Calculated properties

At the r2SCAN+rVV10 level, the reaction O-H* + MoCl5 → O-MoCl4* + HCl at a full inhibitor layer of acetic acid (bound by AcOH + OH* → C2H3O2* + H2O; 3.4 per nm²) on amorphous SiO2 with 4.1 OH per nm² (1.45 nm² cell) (remark: not checked against measurements; one patch of a glass that a learned potential made; the slab has a lower form) shows a TS energy relative to separated reactants of 1.33 eV, an activation energy E_a referenced to the adsorbed state of 2.51 eV, an increase in TS energy caused by the inhibitor, relative to the uninhibited surface, each at its best site of 1.74 eV, a reaction energy with the products still adsorbed, referenced to the separated reactants of -0.06 eV and a reaction energy including product desorption, relative to the separated reactants of 0.45 eV.